Calculations on BaB₄N₅H (P2₁/c, No. 14) with HSE06 yield a calculated E_gap of 3.76 eV.
Calculations on ordered InTe₀.₅Se₀.₅ (P-6m2, No. 187) with HSE06 yield a calculated E_gap of 0.70 eV.
With r²SCAN+rVV10, we obtain for a (151) slab of sodium strontium bismuth oxide (Na₃SrBiO₅) (C2/m, No. 12) (against: water) a semilocal IP of 5.07 eV and a depth of the conduction band minimum below the vacuum level in semilocal DFT of 3.16 eV.
With RPBE, we obtain for a (100) slab of tantalum palladium telluride (Ta₂Pd₃Te₅) (Pnma, No. 62) (slab: large) an E_ads(H) from RPBE of 0.85 eV, a ΔE_ads(OOH) at the RPBE level of 4.58 eV and a RPBE adsorption energy of H relative to that of OOH of -3.74 eV.
With r2SCAN, we obtain for Ni6Cu3GaSi2 (P-3m1) a shear elastic modulus of 79 GPa and a Young's modulus of elasticity of 209 GPa.
Calculations on a hydrogen interstitial defect in Y₆Ge₂SiS₁₄ (P3, No. 143) with r²SCAN, against HSE06's band edges yield an E_C − E_D of 1.05 eV, an acceptor level above the VBM of 0.93 eV, a trap depth of the deepest defect level, relative to the nearest band edge of 0.93 eV and an E_f(H_i⁺, E_F = E_VBM) of 0.51 eV.
With r²SCAN+U, we obtain for BaNiO2 (Cmcm) an E_f of -2.01 eV/atom.
With r2SCAN, we obtain for yttrium uranium oxide (YUO₄) (Fddd, No. 70) an energy relative to the most stable decomposition products of -30 meV atom⁻¹.
Calculations on LiAlO2 (Pmmn) with r2SCAN yield a shear elastic modulus of 123 GPa and a Young's modulus of elasticity of 294 GPa.
Calculations on AgAlGeS4 (P1) with HSE06 yield an E_f of -0.67 eV/atom.
With r2SCAN, we obtain for Pb3BiIr4O14 (C2/m) a theoretical density of 10.92 g/cm3, an energy relative to the most stable decomposition products of 33 meV atom⁻¹, a cohesive energy (E_coh) of 4.66 eV/atom and a N(E_F) of 0.39 per eV per atom.
With r2SCAN, we obtain for potassium gadolinium bromide (K₂GdBr₅) (Pnma, No. 62) an E_f of -2.10 eV/atom.
Calculations on ordered Na₀.₅Li₀.₅Te₀.₅S₁.₅(001) (P2₁/c, No. 14) with r2SCAN yield an E_surf of 0.23 J m⁻².
With HSE06, we obtain for Pb5Zr4TiO15 (Cm) an E_f of -2.50 eV/atom.
With r²SCAN+rVV10, we obtain for SnGeClF₃ (P2₁3, No. 198) a theoretical density of 4.37 g/cm3, an energy relative to the most stable decomposition products of 25 meV atom⁻¹ and a cohesive energy (E_coh) of 3.95 eV/atom.
With r²SCAN+rVV10, we obtain for ordered Sn₀.₇₅Ge₀.₂₅Se (P2₁, No. 4) (no spin) a calculated lowest direct bandgap of 1.23 eV.